cristobalite O$_2$Si (P4$_1$2$_1$2) by PBE => energy relative to the P6222 structure -9.89 meV/atom
CO$_2$ (P3$_1$21) by PBE (remark: doubtful: it includes the strain energy of another functional's geometry) => energy relative to the P6222 structure -158.6 meV/atom
GeO$_2$ (I4$_1$/amd) by PBE+D3 => energy relative to the P6222 structure -99.27 meV/atom